DFT results

Compound	Symmetry	Case	Functional	Remark	Result
infinite-layer SrCuO$_{2}$	P4/mmm	aluminum atom occupying a copper lattice site, x_Al = 25%	DFT (PBEsol)	doubtful: the average over energy may be far from the value at the Fermi level itself, and can even change the other way	D(E) averaged from about 0.4 eV below to about 0.4 eV above E$_{F}$ 0.133 states/eV per atom
ikunolite (Bi4S3)	R-3m	Te substituting for S (6-fold site), 1 in 12	vdW-DF2	doubtful: it includes the strain energy of another functional's geometry	substitutional energy 1.12 eV
Mg$_{6}$Y$_{2}$Zr (11$\bar{2}$0)	P6/mmm	film 8.9 angstroms in thickness	r2SCAN meta-GGA	-	average nearest-neighbor distance 3.054 Å; height difference between the highest and lowest nuclei in the film 7.828 Å; smallest interatomic separation 2.946 Å
SrIrZnSn	R3m	lead atom occupying a tin lattice site, substituted fraction x = 1/8	MS1	doubtful: it includes the strain energy of another functional's geometry	substitutional energy 0.67 eV
In2GaTe3	I4/mmm	(100) surface, 4.3 Å film	DFT (PBEsol)	-	electron work function 4.86 eV
CaTaIr (1 0 1)	P4/nmm	film 7.5 angstroms in thickness	optPBE-vdW	-	electron work function 3.84 eV
TiTa	P4/nmm	(100) surface, 4.9 Å film	DFT (PBEsol)	-	electron work function 3.64 eV
CsMnVCl6	P312	-	r2SCAN meta-GGA	-	a 6.397 Å; lattice constant c 7.866 Å; volumetric mass density 2.689 g/cc; average nearest-neighbor distance 2.530 Å; smallest interatomic separation 2.397 Å
Ca$_{2}$Pd$_{6}$Sb$_{3}$	P31m	bismuth atom occupying an antimony lattice site, substituted fraction x = 1/9	DFT (PBEsol)	-	substitutional energy 0.78 eV
InCrS$_{3}$	-	nanosheet	DFT-LDA	-	E$_{vac}$ − E$_{CBM}$ 5.22 eV
ZrPd$_{2}$Zn$_{2}$	-	thin (100)-oriented layer, about 11 Å thick, orientation given in the ordered crystal's axes, with gold in place of the outermost palladium	rev-vdW-DF2	-	calculated VBM–CBM gap 0.00 eV
MgSc$_{3}$In$_{2}$	-	thin (10$\bar{1}$0)-oriented layer, approximately 9 Å thick, {211} in cubic notation	DFT (PBEsol)	-	a 4.963 Å; cell length b 12.19 Å; average nearest-neighbor distance 2.985 Å; separation of the outermost nuclei along the surface normal 7.148 Å